Calculated properties

| Crystal | Space group | Case | Functional | Remark | Result |
|---|---|---|---|---|---|
| gas-phase dissociation Nb(NtBu)Cl2⁺ → NbCl2 + NtBu⁺ (rearranged) | - | - | ωB97M-V//ωB97X-D3(BJ) | not checked against measurements | ΔE_diss(0 K) 3.60 eV |
| isolated Na⁰–Sn⁰ atom pair | - | best candidate found for the electronic ground state | scalar-relativistic r2SCAN | - | energy of the highest occupied orbital at an internuclear distance of 0.25 Å -1.46 eV; energy of the highest occupied orbital at an internuclear distance of 0.3 Å -3.85 eV; energy of the highest occupied orbital at an internuclear distance of 0.35 Å -6.04 eV; energy of the highest occupied orbital at an internuclear distance of 0.4 Å -6.37 eV; energy of the highest occupied orbital at an internuclear distance of 0.45 Å -5.83 eV; energy of the highest occupied orbital at an internuclear distance of 0.5 Å -5.29 eV |
| Mo | Im-3m, cubic | Mn_Mo at the 1/2⟨111⟩ screw dislocation, Burgers vector b = 1/2⟨111⟩, ξ = ⟨111⟩, linear defect density of 1 per 8.1 Å | PBEsol | - | shortest interatomic distance to Mn at the core 2.59 Å; Löwdin charge on Mn at the dislocation core 0.40 e; Hirshfeld moment on the Mn atom at the dislocation core 2.02 μB; distance of the lowest-energy site from the dislocation core centre 1.6 Å; excess Voronoi cell volume at its preferred segregation site in the solute-free core 3.3 % |
| reaction Al(CH3)3Cl* + RuCl(CO)3* → Ru(CH3)Cl(CO)3* + Al(CH3)2Cl* on the Al-terminated RuAl(100) surface | - | - | RPBE//rev-vdW-DF2 | an adsorbate has partly split | reaction barrier referenced to the separately adsorbed reactants 1.22 eV |